{"formula": "Ta8Ni(110) surface", "sg": "#139", "case": "20.2 Å thin film", "xc": "r²SCAN", "mean distance to the closest neighbouring atom [angstrom]": 2.762, "slab thickness d between the centres of the outermost atoms [angstrom]": 17.96, "minimum distance between any two atoms [angstrom]": 2.643}